Calculated properties

We ran HSE06 hybrid DFT on SnMg2YN (P4/mmm) and found that its calculated band gap is 0.00 eV.
When C11H9ClN2 (P-1) is calculated with r²SCAN+rVV10, the calculated band gap is 2.91 eV.
When MgSiF6 (Fm-3m) is calculated with HSE06 hybrid DFT, the calculated band gap is 10.02 eV.
We ran HSE06 hybrid DFT on PtDyF7 (P2_1/c) (remark: 4f levels left out) and found that its calculated band gap is 4.63 eV.